Calculated properties

reaction ScCp3* → Sc(cyclo[CCHCHCHCH])Cp2* + H* on Al/Sc-terminated Al3Sc(111) precovered with 2.5 CH3CH(CH2)CH3 per nm², 2.03 nm² surface supercell
functional: optB88-vdW//rev-vdW-DF2
remark: the same calculation in rev-vdW-DF2 missed its lab check on clean surfaces' barriers; any barrier to entering the layer is left out
energy of the transition state relative to the gas-phase reactant: -1.31 eV

MeOH adsorbed on GaAs(100)-(2×2), ending in As dimers with one H each, coverage 0.78 × 10¹⁴ cm⁻², molecular state
functional: r²SCAN+rVV10
deformation energy of the surface: 0.01 eV
deformation energy of the adsorbate: 0.00 eV
interaction energy of the deformed adsorbate and surface: -0.42 eV
nonlocal dispersion term of the adsorption energy: -0.16 eV
zero-point energy change on adsorption: 0.02 eV
highest harmonic wavenumber of the adsorbate: 3657 cm-1

reaction Co(cyclo[CCHCHCHCH])* → Co* + cyclo[CCHCHCHCH]* on Co/Si-terminated CoSi2(110)
functional: harmonic transition-state theory on optB88-vdW//rev-vdW-DF2
remark: the same calculation in rev-vdW-DF2 missed its lab check on barriers; the saddle has no imaginary mode on a rigid slab
log10 of the forward rate constant in s⁻¹ (200 °C): 6.8
log10 of the forward rate constant in s⁻¹ (300 °C): 7.8
log10 of the forward rate constant in s⁻¹ (400 °C): 8.6
log10 of the backward rate constant in s⁻¹ (300 °C, per site at unit coverages): 6.1

N diffusion along the Σ17 (410)[001] symmetric tilt grain boundary in fcc Cu
functional: RPBE
remark: the same calculation in r2SCAN missed its lab check
activation energy including any defect formation (along [001]): 0.48 eV
activation energy including any defect formation (along [1-40]): 1.24 eV
activation energy in the easiest direction minus the bulk's: -0.38 eV
activation energy in the easiest direction minus the bulk's, plus the segregation energy: -1.22 eV

gaseous Cu(acac)(PMe3), name: (acetylacetonato)(trimethylphosphine)copper
functional: binary-encounter-Bethe (BEB) theory on Hartree-Fock orbitals with an ωB97M-V threshold
remark: not checked against measurements; its ionization threshold is unsure
total electron-impact ionization cross section at 8 eV: 0.0731 Å²
total electron-impact ionization cross section at 10 eV: 0.666 Å²
total electron-impact ionization cross section at 12 eV: 1.38 Å²
total electron-impact ionization cross section at 15 eV: 3.10 Å²
total electron-impact ionization cross section at 20 eV: 8.40 Å²
total electron-impact ionization cross section at 30 eV: 17.2 Å²

monoclinic ZrO$_{2}$ (#14), N$_\text{O}$–Ti$_\text{Zr}$ complex, charge +4, at a 3-fold site of O, C1 symmetry, local vibrational mode: the 2nd highest of 2, an asymmetric O-N-O stretch
functional: DFT (r2SCAN)
remark: its lab check passed, but had no case like this
isotope shift of the harmonic wavenumber (¹⁵N in place of ¹⁴N at the defect's N): -18.4 cm-1
isotope shift of the harmonic wavenumber (¹⁸O in place of ¹⁶O at an O 1.39 Å from the defect's N): -11.3 cm-1

product complex of the vapor-phase ligand exchange Pt(C5H7O2)2 + SiH$_{2}$I$_{2}$ → Pt(C5H7O2)I + SiH$_{2}$IOC(CH$_{3}$)(CHC(CH$_{3}$)(O)), singlet; acac: acetylacetonate
functional: PW6B95-D3(BJ)//ωB97X-D3(BJ)
remark: not checked against measurements
enthalpy at 298 K relative to the separated reactants: -149.9 kJ/mol

Nd-substituted polar orthorhombic HfO$_{2}$ with Nd on 6.25% of cation sites and 1.56% of the O sites vacant to compensate it, (111) film, -2% biaxial strain, Hf$_{30}$Nd$_{2}$O$_{63}$ SQS cell, homogeneous polarization switching via the tetragonal phase
functional: DFT (r2SCAN)
remark: not checked against measurements
switching barrier: 65.4 meV per formula unit
energy of the reversed state relative to the start, with the dopants left in place: 43.5 meV per formula unit
spontaneous polarization (half the charge switched along c): 48.4 μC/cm²

the reaction MoO2I2(g) + 2 N2H4(g) → Mo(s) + 2 H2(g) + I2(g) + 2 N2(g) + 2 H2O(g)
functional: rev-vdW-DF2
remark: this method missed its lab check, putting depositions too far uphill
electronic reaction energy: 0.17 eV
reaction free energy with each gas at 1 bar (200 °C): -2.88 eV
reaction free energy with each gas at 1 bar (300 °C): -3.39 eV
reaction free energy with each gas at 1 bar (400 °C): -3.91 eV

an As dangling bond (backed by two Ga and one As) near the interface of Al2O3 on As-terminated GaAs(001), 1.6 Å into the GaAs from interface 2, the lower As-terminated (001) face of GaAs against Al2O3, total charge 0, reaction: As• + NH3 → As-NH2 + H
functional: RPBE
remark: one path at one site in one model; the released atom ends up bonded, not free; an end point may not be fully relaxed; the bonds that change differ from those named; more than one step, with one saddle converged; not checked against measurements
reverse barrier: 0.81 eV

a free-standing (112) film of 8 cation layers cut from tetragonal (P42/nmc) Hf0.5Zr0.5O2, indexed on a 3.6 × 3.6 × 5.2 Å cell, Hf and Zr in alternate planes, with 5 H2O taken up on each face per 37 Å² cell
functional: r²SCAN+rVV10
remark: not checked against measurements; it may have no barrier to the lower form; some molecules are loosely bound and turn easily; sensitive to the arrangement of H; only metastable
effective coordination number in cation layer 7 (counted from the face with the higher vacuum level): 6.1
effective coordination number in cation layer 8 (counted from the face with the higher vacuum level): 6.4

interstitial O near the a-Al$_{2}$O$_{3}$/a-InGaZnO$_{4}$ interface, on the a-Al$_{2}$O$_{3}$ side, 0.9 Å from interface 2, bonds: 2 O at charge +2, 3 Al at charge -2
functional: HISS
remark: one site in one model; shallow levels aren't counted; its depth differs with its charge
stable charge with the Fermi level at the VBM of amorphous InGaZnO4: 2 e
stable charge with the Fermi level at the CBM of amorphous InGaZnO4: -2 e

hydroxylated α-cristobalite SiO$_{2}$(101) (single silanols, 4.9 OH/nm²), reaction OH* + AcOH → OAc* + H2O (surface group's replacement), 1.63 nm² surface cell
functional: transition-state theory on RPBE//r²SCAN+rVV10
remark: not checked against measurements
log10 of the rate constant of crossing the barrier in s⁻¹ (from the adsorbed state, 300 °C): -0.7
log10 of the rate constant of crossing the barrier in s⁻¹ (from the adsorbed state, 400 °C): 1.2

F diffusion along the Σ9 (221)[1$\bar{1}$0] STGB in bcc W
functional: RPBE
remark: the same calculation in r2SCAN missed its lab check; may depend on the cell's width
activation energy including any defect formation (along [1-10]): 1.77 eV
activation energy including any defect formation (along [11-4]): 1.91 eV
activation energy in the easiest direction minus the bulk's: 0.63 eV
activation energy in the easiest direction minus the bulk's, plus the segregation energy: -2.77 eV

gaseous MoF5(NiPr2), name: (diisopropylamido)pentafluoromolybdenum
functional: G0W0@ωB97X-D3(BJ)//ωB97X-D3(BJ)
remark: not checked against measurements
binding energy of occupied level 13 (counted from the highest, with levels of like energy grouped): 14.9 eV
binding energy of occupied level 14 (counted from the highest, with levels of like energy grouped): 15.1 eV
binding energy of occupied level 15 (counted from the highest, with levels of like energy grouped): 15.6 eV
binding energy of occupied level 16 (counted from the highest, with levels of like energy grouped): 15.8 eV
binding energy of occupied level 17 (counted from the highest, with levels of like energy grouped): 16.0 eV
binding energy of occupied level 18 (counted from the highest, with levels of like energy grouped): 16.6 eV

surface step WBr_ads → W_ads + Br_ads on tetragonal WSi$_{2}$(112) (Si-terminated) with 14.5 Si per nm² preadsorbed, 1.24 nm² surface supercell
functional: r²SCAN+rVV10//rev-vdW-DF2
remark: the same calculation in rev-vdW-DF2 missed its lab check on clean surfaces' barriers; an adsorbed state may be short-lived; the barrier may be too high, as the path starts above the reactants' lowest state; the search may have missed a lower arrangement of the layer
reverse activation barrier from the separately adsorbed products: 0.85 eV